Simulation summary

DFT (PBEsol) gives monoclinic Sc5YN6 (C2/m) a DOS within ~0.4 eV of EF of 0.042 states/eV per atom, a Hill shear modulus of 154.9 GPa and a Hill Young's modulus EH of 370.3 GPa.
PBEsol+D3(BJ) predicts that Ga3AlN3As (P3m1) has a DOS within ~0.4 eV of EF of 0.140 states/eV per atom.
revPBE+D3(BJ) gives rhombohedral As8Se9 (R-3m) (keeping the As8Te9 lattice) (remark: doubtful) a DOS within ~0.4 eV of EF of 0.133 states/eV per atom.
DFT (PBE) predicts that Hf2Ti5IrSi8 (Pm) has a DOS within ~0.4 eV of EF of 0.486 states/eV per atom.
r2SCAN+rVV10 gives hexagonal Nb5N6 (P63/mcm) ((11-20) biaxial strain, ε = +2%) (remark: doubtful) a DOS within ~0.4 eV of EF of 0.288 states/eV per atom.
RPBE predicts that monoclinic PbSi2Ge3 (Cm) has a DOS within ~0.4 eV of EF of 0.084 states/eV per atom.
DFT (PBE) gives tetragonal ZrNbCN (P4mm) ((001) biaxial strain, ε = -3%) a DOS within ~0.4 eV of EF of 0.355 states/eV per atom and a half-trace of the in-plane stress tensor (compression negative) of -22.43 GPa.
DFT (PBEsol) predicts that hexagonal ScMn6Sn3Si3 (P-6m2) (+2.4% equibiaxial strain in (0001), other strain components zero) has a DOS within ~0.4 eV of EF of 0.588 states/eV per atom, a spin polarization near the Fermi level of 1.31 %, a largest on-site spin moment of 2.126 Bohr magnetons, a strain energy per atom of 17.12 meV/atom and a half-trace of the in-plane stress tensor (compression negative) of 7.630 GPa.
DFT (PBEsol) predicts that Mo2Ni3P (P63/mmc) (-1.5% biaxial strain in the (10-10) plane) has a DOS within ~0.4 eV of EF of 0.823 states/eV per atom, a strain energy per atom of 9.356 meV/atom and a half-trace of the in-plane stress tensor (compression negative) of -8.229 GPa.
DFT (PBE) predicts that orthorhombic TiW2MoS8 (Pmm2) has a DOS within ~0.4 eV of EF of 0.272 states/eV per atom.
DFT (LDA) gives W3MoGeSi7 (Cm) (+3.6% biaxial strain in the (001) plane) a DOS within ~0.4 eV of EF of 0.171 states/eV per atom.
DFT (PBEsol) gives monoclinic Hf2Zr5CN6 (Cm) (+2.4% equibiaxial strain in (001), other strain components zero) a DOS within ~0.4 eV of EF of 0.308 states/eV per atom, a strain energy per atom of 24.98 meV/atom and a half-trace of the in-plane stress tensor (compression negative) of 13.57 GPa.